DFT results

r2SCAN meta-GGA run on La₂Pd₂PBiO₂ (space group P4mm) finished: formation energy per atom = -2.0 eV per atom
GGA-PBEsol run on Mg3Cd5S5Te3 (space group P3m1) finished: formation energy per atom = -0.8 eV per atom
PET-MAD-S 1.6 (machine-learned potential) run on Cs₅F₄Br (space group C2/m) finished: formation energy per atom = -2.7 eV per atom
GGA-PBEsol run on chalcopyrite MgGeAs₂ finished: formation energy per atom = -0.2 eV per atom
PET-OMat-S (machine-learned potential) run on NaTlS₂ (space group P6̄m2) finished: formation energy per atom = -0.5 eV per atom
TPSS run on Au₂In₃Sb (space group R3m) (remark: doubtful: it includes the strain energy of another functional's geometry) finished: formation energy per atom = -0.1 eV per atom
RPA@r2SCAN run on Pt₂CuGa (space group P4/mmm) finished: formation energy per atom = -0.5 eV per atom
r2SCAN meta-GGA run on anti-B-sesquioxide-type Mg₃N₂ (space group C2/m) finished: formation energy per atom = -0.8 eV per atom; vs measured: Mg3N2 (Ia-3): formation enthalpy -115.2 kcal/mol (298 K)
rVV10 run on RhClBr₂ (space group C2/m) finished: formation energy per atom = -0.8 eV per atom
HSE06 hybrid DFT run on Pd₅InSe (space group P4/mmm) (remark: doubtful: it includes the strain energy of another functional's geometry) finished: formation energy per atom = -0.6 eV per atom
OFR2 run on Sc₂SnSb (space group R3̄m) finished: formation energy per atom = -0.8 eV per atom
optB88-vdW run on HfTiAl₂ (space group P4/mmm) finished: formation energy per atom = -0.4 eV per atom
PET-OMAD-S (machine-learned potential) run on Y2AgSi (space group Fm-3m) finished: formation energy per atom = -0.5 eV per atom
DFT-LDA run on In₅GaAs₂Sb₄ (space group Cm) (remark: doubtful: it includes the strain energy of another functional's geometry) finished: formation energy per atom = -0.1 eV per atom
HSE06 hybrid DFT run on Rb3AgMg4Sb4 (space group I4mm) (remark: doubtful: it includes the strain energy of another functional's geometry) finished: formation energy per atom = -0.5 eV per atom
r2SCAN+D3(BJ)+SOC run on Y₂Sc₃In₂N₇ (space group R3m) (remark: doubtful: it includes the strain energy of another functional's geometry) finished: formation energy per atom = -1.5 eV per atom
PET-OMat-S (machine-learned potential) run on BaAg2GaSn (space group Imm2) finished: formation energy per atom = -0.3 eV per atom
vdW-DF-cx run on Cs2TaOF5 (space group I4mm) finished: formation energy per atom = -3.3 eV per atom
PET-OMat-S (machine-learned potential) run on CaCu₂SiP (space group I4mm) finished: formation energy per atom = -0.5 eV per atom
r2SCAN meta-GGA run on SiGeSb (space group P3̄m1) finished: formation energy per atom = 0.3 eV per atom
PET-OMat-S (machine-learned potential) run on L21 YAu₂In finished: formation energy per atom = -0.7 eV per atom
DFT-LDA run on Be2Zn4S2TeSe3 (space group C2) (remark: doubtful: it includes the strain energy of another functional's geometry) finished: formation energy per atom = -0.7 eV per atom
r2SCAN meta-GGA run on Bi3SbGe2O10 (space group P1) finished: formation energy per atom = -1.5 eV per atom
SevenNet-0 (machine-learned potential) run on TiNb₅C₃ (space group P31m) finished: formation energy per atom = -0.6 eV per atom